DFT results

ZrO2 (space group P42/nmc) | r2SCAN | G-modulus: 70.6 GPa | Young's modulus: 188 GPa [observed: Young's modulus = 200 GPa (TZP ceramic); ZrO2 (phase not stated): shear modulus = 95 GPa (ceramic, 298 K, dense, CaO-stabilised)]
cubic Na₃BiS₄ (space group #217) | r2SCAN | E_form: -0.79 eV per atom
tetragonal Ce₃ThN₄Te₂ (space group #99) | HSE06 | theoretical smallest valence-to-conduction band separation at the same k-point: 1.48 eV
hexagonal AgI (silver iodide) (space group #187) | r2SCAN+D4 | theoretical smallest valence-to-conduction band separation at the same k-point: 1.96 eV [observed: AgI (wurtzite, P63mc): band gap = 2.8 eV (300 K)]